Calculated properties

amorphous SiO2 with 4.1 OH per nm², H2 adsorbed on a full inhibitor layer of hexamethyldisilazane (bound by SiMe3(NHSiMe3) + H* → SiC3H9* + SiC3H11N; 2.8 per nm²), 1.45 nm² cell, gas at 10 Pa; transition-state theory on rev-vdW-DF2//r²SCAN+rVV10 (remark: r2SCAN+rVV10 missed its lab check on layers' densities and losses; one patch of a glass that a learned potential made; the slab has a lower form); log10 of the equilibrium fractional coverage of the molecular (non-dissociated) precursor state at 250 °C, ignoring its reactions: -6.6